Compound & Symmetry & Functional & Remark & Result \\
\hline
Fe₂MnGa & R3̄m, #166 & r2SCAN & the magnetic order is undecided & largest atomic moment 3.28 μB; magnetisation 1.90 T; size of the spin polarisation at Fermi level 60 %; lead of parallel spins over the best other order 0.0 meV per magnetic atom \\
Th₂ReOs₃ & P6₃/mmc, #194 & r2SCAN & - & volume 19.1 Å³/atom \\
LaSmSb & I4/mmm, #139 & PBEsol & - & energy to lift an f electron into the empty bands, in the Hubbard-I limit 5.7 eV \\
Ca₃CoFe₈O₁₆ & R3m, #160 & r2SCAN & - & energy of formation -1.91 eV/atom \\
AgAl₃S₅ & P1, #1 & G0W0 from r2SCAN & - & calculated excess of the least direct gap over the band gap by G0W0, before the exciton 0.12 eV \\
CsCdAs & P6₃/mmc, #194 & HSE06 & - & calculated least direct gap 0.55 eV \\
LiWO₂ & F4̄3m, #216 & r2SCAN & - & net moment 0.00 μB/atom \\
BaAl2S4 & Ama2 & r2SCAN & - & volume 25.6 Å³/atom \\